Computed values

TlLiIrCl6 (P312) by MACE-MPA-0 (machine-learned potential) (remark: doubtful: it relaxed to a cell whose proportions differ from the given one's by over 8%) -> bulk modulus B0 12 GPa
Ca₃SO₆ (R-3, #148) by WC -> bulk modulus B0 141 GPa
Sr₂PtAg (R3m, #160) by PET-MAD-S 1.6 (machine-learned potential) -> bulk modulus B0 35 GPa
Ta₇Pt (I4/mmm, #139) by MACE-MPA-0 (machine-learned potential) -> bulk modulus B0 242 GPa